Computed values

tetragonal NiPdSi$_{4}$ (P4/mmm, #123) by HSE (remark: doubtful: the cell and its end members may not have kept one structure) → energy of mixing from NiSi2 and PdSi2 in the Fm-3m structure 14.56 meV/atom